Simulation summary

r²SCAN with half a core hole predicts that an O atom (neighbours Ga at 1.96 Å (which has 5 O), Zn at 1.97 Å (4 O), In at 2.11 Å (6 O), In at 2.23 Å (6 O)) in amorphous InGaZnO₄ (no defects, quench #2, broadening = 1 eV, energy calibrated to expt. ZnO peak) (remark: not checked against measurements; a learned potential made the glass) has a peak cross-section of the O K-edge absorption (1st of 3 peaks) of 1.23 Mb, a peak cross-section of the O K-edge absorption (2nd of 3 peaks) of 0.88 Mb and a peak cross-section of the O K-edge absorption (3rd of 3 peaks) of 0.93 Mb.